DFT results

Q: What does Boltzmann transport at a constant relaxation time (r2SCAN's bands fitted to HSE06's, with spin-orbit coupling) give for CdBe2Se3 [Cmc21, #36] (temperature: 900, bands: hse06, doping: 20)?
A: The CRTA Seebeck coefficient α at an n-type carrier density of 10²⁰ cm⁻³ and 900 K is -175 uV/K, the inertial (conductivity) effective mass at 900 K with 10²⁰ electrons/cm³ is 0.51 m_0, the n-type Fermi surface complexity factor Nv*K* at 10²⁰ cm⁻³ and 900 K is 1.1, the maximum n-type power factor at 900 K (τ = 10 fs) is 37.0 μW/(cm K²), the best-axis power factor S²σ at optimal electron doping at 900 K for a relaxation time of 10 fs is 52.7 μW/(cm K²) and the n-type power factor anisotropy at 900 K (best-axis peak over worst-axis value at the same doping) is 2.7.

Task: estimate the Boltzmann transport at a constant relaxation time (r2SCAN's bands fitted to HSE06's, with spin-orbit coupling) result for PbSb2Te4 [R-3m, #166] (temperature: 900, bands: hse06, doping: 20).
Answer: CRTA Seebeck coefficient α at an n-type carrier density of 10²⁰ cm⁻³ and 900 K -175 uV/K, inertial (conductivity) effective mass at 900 K with 10²⁰ electrons/cm³ 0.25 m_0, n-type Fermi surface complexity factor Nv*K* at 10²⁰ cm⁻³ and 900 K 3.4, maximum n-type power factor at 900 K (τ = 10 fs) 100.6 μW/(cm K²), best-axis power factor S²σ at optimal electron doping at 900 K for a relaxation time of 10 fs 124.7 μW/(cm K²) and n-type power factor anisotropy at 900 K (best-axis peak over worst-axis value at the same doping) 1.3